high-temperature clinoenstatite (MgSiO3), (0 0 1) face, film thickness 7.4 Å | DFT (PBEsol) | electron affinity χ 2.84 eV
rutile HfO2 | HSE06@PBE | computed direct band gap 5.806 eV; vs experimental value: HfO2 (phase not stated): smallest direct gap = 5.9 eV